Computed values

According to DFT-PBEsol, LaOs2Si2 (space group I4/mmm) (remark: not checked against measurements) has a SF, summed over both spins of 21.7 Å⁻², a vF (Fermi-surface average) of 5.55 ×10⁵ m/s and a g(EF), electronic density of states per atom at the Fermi level of 0.484 states/(eV atom).